crystal & symmetry & case & functional & remark & result & observed \\
\hline
ordered In0.8Al0.2P0.8As0.2 & R3m & - & CAM-B3LYP & doubtful: the k-mesh, or the interpolation on it, may be too coarse & theoretical band gap 4.6 eV & - \\
ReO3-type FeF3 & Pm-3m & +−+− spin arrangement & r2SCAN meta-GGA & - & largest atomic spin magnetic moment 4.051 μ_B; total energy with respect to the ferromagnetically initialised state -81.25 meV per Fe atom & FeF3 (pyrochlore, Fd-3m): ordered moment 3.32 μB (for Fe, neutron diffraction) \\